First-principles data

Ga vacancy near the interface between HfO2 and GaAs(110), 5.0 Å into the GaAs from interface 2, the lower (110) face of GaAs against HfO2, at a site bonded to 4 As | r2SCAN (remark: one site in one model; one charge is only metastable; the defect moves or rebonds away from this site; the same calculation in HSE06 missed its lab check) | transition level above valence band of GaAs (+3/+2): -0.04 eV | transition level above valence band of GaAs (+3/+1): -0.31 eV | transition level above valence band of GaAs (+2/+1): -0.57 eV